Computed values

## V2FeO6, sheet
DFT (PBEsol) results
WF: 6.57 eV